| crystal | space group | theory | remark | result |
|---|---|---|---|---|
| TmMn4Al8 | I4/mmm | r2SCAN | With all its spins parallel, the crystal lies 28 meV per spin above this order in r2SCAN, which is far less than in the model. So its spins don't follow the model, and none of these values can be relied on | Néel temperature excluding 4f moments 749 K; slowest magnon speed 55 km s⁻¹ |
| TbMn4Al8 | I4/mmm | r2SCAN | With all its spins parallel, the crystal lies 21 meV per spin above this order in r2SCAN, which is far less than in the model. So its spins don't follow the model, and none of these values can be relied on | Néel temperature excluding 4f moments 695 K; slowest magnon speed 52 km s⁻¹ |
| NdCo2Ge2 | I4/mmm | r2SCAN | With all its spins parallel, the crystal lies 32 meV per spin above this order in r2SCAN, which is far less than in the model. So its spins don't follow the model, and none of these values can be relied on | Néel temperature excluding 4f moments 150 K; TMF (4f moments excluded) 224 K; magnon bandwidth W 210 meV; maximum magnon propagation speed 85 km s⁻¹ |
| SmMn4Al8 | I4/mmm | r2SCAN | With all its spins parallel, the crystal lies 14 meV per spin above this order in r2SCAN, which is far less than in the model. So its spins don't follow the model, and none of these values can be relied on | Néel temperature excluding 4f moments 636 K; TMF (4f moments excluded) 893 K; Curie–Weiss temperature excluding 4f moments -817 K; slowest magnon speed 48 km s⁻¹ |